Computed values

formula & system & functional & remark & energy of the transition state with respect to the separated reactants [eV] & activation barrier relative to the adsorbed state [eV] & ΔE$_{TS}$, inhibited minus uninhibited surface, each at its best site [eV] & reaction energy from the separated reactants to the adsorbed products [eV] & ΔE, separated reactants → separated products [eV] \\
\hline
OH-terminated amorphous SiO$_2$ (4.1 OH nm⁻²) & reaction O-H* + HfCl4 → O-HfCl3* + HCl at a full inhibitor layer of (3-aminopropyl)triethoxysilane (bound by APTES + H* → SiC7H18NO2* + C2H6O; 1.4 per nm²), less one molecule per cell,, supercell area of 1.45 nm² & ωB97M-V//r2SCAN+rVV10 & not checked against measurements; one patch of a glass that a learned potential made; the slab has a lower form & -1.07 & 0.88 & -0.35 & -1.17 & -1.05 \\